According to r2SCAN meta-GGA, Dy2Cr2C3 (C2/m) has a DOS at E_F of 0.41 per eV per atom.

According to r²SCAN+rVV10, rhombohedral Np₃K₄S₈ (R3̄m, rhombohedral) has an average QTAIM charge of K of 0.82 e, an average QTAIM charge of Np of 2.06 e and an average QTAIM charge of S of -1.18 e.